Calculated properties

1. cubic PdSe₂, gallium-on-palladium substitution, 1 in 8: r2SCAN+SOC density of states within about 0.4 eV of the Fermi energy 0.548 states/eV per atom